Simulation summary

monoclinic ZrO2 in P21/c, Ag on Zr's site, charge -2, spin 1/2, about C1 symmetry, nucleus: Zr with 7 O at 1.97 to 2.28 Å, 3.84 Å from the atom with the most spin by DFT-HSE06 (remark: hardly checked against measurements for such a metal; the isotropic part is numerically unsure by about 3 MHz; the isotropic part lacks core polarization) => isotropic ⁹¹Zr HFCC -4.96 MHz
ordered Hf0.5Zr0.5O2 in Pc, N–Sc defect pair (NO–ScHf), polar orthorhombic phase, Hf and Zr in alternate (001) planes, charge +1, spin 1/2, on the O site with 2 Hf and 1 Zr at a mean 2.11 Å, about C1 symmetry, nucleus: Zr with 7 O at 2.04 to 2.44 Å, 3.25 Å from the atom with the most spin by PBEsol on HSE06 geometries (remark: the isotropic part is numerically unsure by about 3 MHz; the isotropic part lacks core polarization) => isotropic ⁹¹Zr HFCC -15.2 MHz